First-principles data

[OFR2] lanthanum platinum arsenide (LaPtAs) (I41md): E_f = -1.38 eV atom⁻¹
[PBEsol] Al6P3As2Sb (P3m1): Debye temperature from elastic wave velocities = 405.3 K
[PET-MAD-S 1.6 (machine-learned potential)] Ca3AlGa2Si2NbO14 (C2), uniaxial strain ε = +0.5% along [100]: volume per atom = 12.2 Å³ per atom
[PET-MAD-S 1.6+D3(BJ) (machine-learned potential)] Sr2TeH2 (I4/mmm): B0 = 38 GPa
[r²SCAN+SOC] intermetallic NbAu2Ag (P4/mmm): E_f = -0.14 eV atom⁻¹
[HSE06] intermetallic MoPt (P4/mmm): E_f = -0.27 eV atom⁻¹
[r2SCAN] zirconium gallium nitride (Zr2GaN) (Cm): D(E) averaged from about 0.4 eV below to about 0.4 eV above EF = 0.366 states/eV per atom, ω_max(Γ) of the simulation cell = 519.1 cm^-1
[r2SCAN] gallium nitride (GaN) (R3m), (0001)-plane biaxial strain: +0.8%: strain perpendicular to the (0001) plane = -0.353 %
[PBEsol] Lu2AlSn3O6 (C2/m), on the lattice of Lu2ScSn3O6 (remark: without LO-TO splitting): highest Γ-point phonon frequency = 541 cm^-1
[PBEsol] HfSiO4 (P-421m): theoretical Eg^dir = 3.074 eV
[r2SCAN] potassium gold copper telluride (K2AuCuTe2) (C2/m): E_f = -0.73 eV atom⁻¹
[LDA (VWN)+SOC] ZrHfCN (Pmma): D(E) averaged from about 0.2 eV below to about 0.2 eV above EF = 0.411 states/eV per atom
[HSE06] intermetallic La4Cd3Ga (R-3m), in the unit cell of La4Zn3Ga: theoretical Eg = 0.00 eV
[PBEsol] titanium gallium carbide (Ti6Ga2C) (Fm-3m): magnetic moment = 0.21 μB per atom
[r²SCAN+D3(BJ)-ATM] Zn2Mg2SeTe3 (Cm): me* = 0.18 m₀
[SG4] Pb2Se3S (Pm): reciprocal of the direction-averaged inverse hole effective mass = 0.405 m₀, ω_max(Γ) of the simulation cell = 359.5 cm^-1
[rVV10] hafnium platinum selenide (HfPt2Se6) (R-3): volume per atom = 23.8 Å³ per atom
[vdW-DF-cx] potassium silver antimonide (K2AgSb) (Cmcm): E_f = -0.43 eV atom⁻¹
[HSE06] Ag2MgSiS4 (I-42m): me* = 0.25 m₀
[MACE-MPA-0 (machine-learned potential)] GeSiCSn (P3m1), at p = 15 GPa: volume per atom = 16.8 Å³ per atom
[revM11] yttrium scandium indium nitride (YScIn2N4) (P4/mmm), (001)-plane biaxial strain: +2.4% (remark: doubtful): theoretical Eg^dir = 5.816 eV
[PBEsol] PbHfGe2O8 (Cmm2) (remark: doubtful): mean clamped-ion dielectric constant = 5.515, directionally averaged lattice thermal conductivity κL at 300 K = 8.852 W m-1 K-1, κl,avg (300 K, no isotope scattering) = 8.918 W m-1 K-1, static refractive index n(0) averaged over directions = 2.349
[HSE06] Tl4PI (R-3m), in the unit cell of Cs4PI (remark: without LO-TO splitting): highest Γ-point phonon frequency = 185 cm^-1
[PBEsol] potassium indium chloride (KInCl4) (I41/a): volume per atom = 29.6 Å³ per atom